compound, system, functional, remark, thermodynamically stable charge state with E_F at the valence band maximum of amorphous ZrO₂ [e], stable charge q with the Fermi energy at the amorphous ZrO₂ conduction-band edge [e]
interstitial oxygen near the interface between amorphous ZrO₂ and the underlying amorphous Al₂O₃, "located 5.3 Å inside the amorphous ZrO₂ layer from interface 1, coordinated by 1 O + 2 Zr at charge +2 and by 3 Zr at charge -2", HISS, one site in one model; shallow levels aren't counted; the defect moves or rebonds away from this site; its depth differs with its charge, 2, -2
vacant O site near the boundary between non-crystalline ZrO₂ and non-crystalline SiO₂, "5.7 Å from interface 2 in a-ZrO₂, coordinated by 3 Zr", HISS, one site in one model; shallow levels aren't counted; a lower structure may be missing, 2, -2